DFT results

crystal, symmetry, system, method, remark, result
Sr4Au3Sb, I4/mmm, -1% (001) biaxial strain, rev-vdW-DF2, -, electronic DOS in a window of about ±0.2 eV centered on the Fermi energy 0.555 states/eV per atom
Ca2Sr2SiGe, P-4m2, P = 1.5 GPa, HSE06, -, dilatation ΔV/V -3.956 %
TiFe3Al2, P4/mmm, -3.6% (001) biaxial strain, MN15-L, doubtful, net magnetization 0.7 μB per atom
Cs2AuRhCl6, Fm-3m, -, rSCAN, -, 50th-percentile optical transition energy 2.096 eV
LaYAg3Zn, Cm, -, SevenNet-l3i5 (machine-learned potential), -, frequency of the lowest Γ-point optical mode (negative values denote imaginary frequencies) 40.76 cm^-1
Ba6Bi3Se2, I4/mmm, -, PBEsol, -, frequency of the lowest Γ-point optical mode (negative values denote imaginary frequencies) -30.95 cm^-1
C4H9PO4S, Pc, +2% [001] uniaxial strain, rVV10, -, directional harmonic mean hole mass ⟨1/mh*⟩⁻¹ 1.865 m_0; strain energy 0.103 meV per atom; uniaxial stress (tension positive) 0.278 GPa
NaLiSnTeO6, R3, -, HSE06, -, calculated smallest direct gap 4.771 eV; 50th-percentile optical transition energy 11.62 eV